Computed values

Compound, Symmetry, Functional, Result
Rb3NaRu2O8, P-3m1, r2SCAN, mean Bader charge (Rb) 0.88 e; mean Bader charge (Na) 0.90 e; mean Bader charge (Ru) 2.06 e; mean Bader charge (O) -0.96 e
Y3Rh7Pd2, No. 166, r2SCAN, mean Bader charge (Y) 1.76 e; mean Bader charge (Rh) -0.62 e; mean Bader charge (Pd) -0.47 e